Simulation summary

tetragonal MgO6Ta2 (P4_2/mnm), under uniaxial strain of +1.6% in the [110] direction | HSE06 | average transverse strain: -0.198 %
InGa4As2Sb3 (R3m), +0.75% uniaxial strain along [0001] | r2SCAN | average transverse strain: -0.142 %
tetragonal ClO3ScSr2 (P4/nmm), under uniaxial strain of -1.5% in the [110] direction | r2SCAN | average transverse strain: 0.383 %
rhombohedral As3In7P2Sb2 (R3m), under uniaxial strain of -1.5% in the [1-100] direction | r2SCAN | average transverse strain: 0.443 %
trigonal ordered Hf0.2Zr0.8S0.6Se1.4 (P3m1), under uniaxial strain of +1% in the [11-20] direction | r2SCAN+D3(BJ) | average transverse strain: -0.196 %
trigonal NiPtSi (P3m1), under uniaxial strain of +1.2% in the [1-100] direction | r2SCAN | average transverse strain: -0.467 %
rhombohedral Ba3O8V2 (R-3m), under uniaxial strain of -1.5% in the [1-100] direction | r2SCAN | average transverse strain: 0.458 %
trigonal F6LiRbZn (P312), under uniaxial strain of +1.5% in the [0001] direction | r2SCAN | average transverse strain: -0.419 %
trigonal Al2In4P3Sb3 (P3m1), under uniaxial strain of +1.6% in the [11-20] direction | r2SCAN | average transverse strain: -0.447 %
Sc3Co2Ga (P4/mmm), -2.4% uniaxial strain along [001] | r2SCAN | average transverse strain: 0.735 %
trigonal Al3Cu2 (P-3m1), under uniaxial strain of +2% in the [11-20] direction | r2SCAN | average transverse strain: -0.489 %
CrRh2Sn (I4/mmm), +2% uniaxial strain along [110] | r2SCAN | average transverse strain: -0.551 %
rhombohedral ordered Ba0.5Sr0.5SeO3 (R-3), under uniaxial strain of +1.5% in the [1-100] direction | r2SCAN | average transverse strain: -0.674 %
Al5N2P2As (R3m), -3% uniaxial strain along [1-100] | r2SCAN | average transverse strain: 0.804 %
rhombohedral perovskite AlLaO3, under uniaxial strain of +1.2% in the [1-100] direction | r2SCAN | average transverse strain: -0.280 %
tetragonal IrRhTaZn (I-4m2), under uniaxial strain of +0.75% in the [001] direction | r2SCAN | average transverse strain: -0.298 %